First-principles data

According to DFT (r2SCAN), SrIn2Al2 in I4/mmm has a cell volume per atom of 25.5 Å³ per atom. According to DFT (r2SCAN), Sr2In2Al in C2/m has an elastic stiffness C11 of 67.3 GPa, an elastic stiffness C12 of 24.6 GPa, an elastic stiffness C13 of 16.1 GPa, an elastic stiffness C22 of 63.0 GPa, an elastic stiffness C23 of 28.2 GPa and an elastic stiffness C33 of 65.7 GPa. According to DFT (r2SCAN), BaAuAlGe2 in I4mm has a real dielectric function ε1(633 nm) of -4.7 and an imaginary part of the dielectric function at 633 nm of 13. According to DFT (r2SCAN), Ti2Ta2C3 in C2/m has a mean ε2 over 800–2500 nm (interband only, no Drude term) of 37. At the DFT (r2SCAN) level, Ce5ThS6 in C2/m shows a nearest-neighbour bond length d(Th–S) of 2.87 Å and a nearest-neighbour bond length d(Ce–S) of 2.89 Å. At the r2SCAN+rVV10 level, KNaZrS3 in C2/c shows an effective mass mn* for electrons 6° away from [10−1] of 0.74 m_e, an effective mass mn* for electrons 4° away from [101] of 1.8 m_e and a me* along b of 2.4 m_e. At the DFT (r2SCAN) level, RbSi in I4_1/acd shows a r2SCAN gap without SOC of 1.50 eV. According to r2SCAN+U, ZnCoGe2O6 in P2_1/c has an effective mass of holes at 3° to the c-axis of 6.6 m_e and a hole eff. mass (b direction) of 25 m_e.